First-principles data

Task: estimate the rev-vdW-DF2 result for a substitutional I impurity at a lattice site 1.8 Å beneath the (100) surface of Ir (optimized geometry has I off its nominal site) (remark: this method missed its lab check on pure metals; the real surface reconstructs, unlike this one; metastable, as the impurity lies over 1 eV lower away from the site).
Answer: formation energy of substitutional I on the Ir site relative to HI(g) − 1/2 H2(g) and Ir(s) 3.63 eV and segregation energy E_seg with respect to the same type of site at a depth of 3.8 Å (negative if this site is favoured) -0.72 eV

Q: What does BEEF-vdW on rescaled rev-vdW-DF2 geometries give for Hf substituting for one Mo atom in the outermost plane of stepped Mo(321) (remark: the same calculation in rev-vdW-DF2 missed its lab check on pure metals)?
A: The reaction energy ΔE for host + Hf(s) → Hf-substituted host + Mo(s) is -0.86 eV and the segregation energy E_seg with respect to the same type of site at a depth of 4.0 Å (negative if this site is favoured) is -0.44 eV.